We ran RPBE ΔSCF on r²SCAN+rVV10 geometries on a surface Ta atom (bonded to 10 Ta, and to Si and Cl of the adsorbate; 0.1 Å above the adsorbate-free surface's top heavy atom; Ta-Ta 2.78 to 3.52 Å, Ta-adsorbate Si 2.47 Å, Ta-adsorbate Cl 2.55 Å; one of 2 alike) beside reacted SiCl4 (split into ClSi (on Ta) and 3 × Cl (on Ta)) on bare (110)-oriented tantalum surface (coverage 0.81 per nm²) (remark: its lab check passed, but had no case like this; other products may be lower) and found that its Ta 4f7/2 binding energy (referenced to the Fermi level, calibrated to one measured line) is 21.87 eV and its Ta 4f7/2 BE shift from the substrate signal is 0.30 eV.